DFT results

1. chromium(III) phosphide (No. 63): LDA DOS within ~0.2 eV of EF 0.963 states/eV per atom, mean magnitude of the group velocity on the Fermi surface 2.406 10⁵ m/s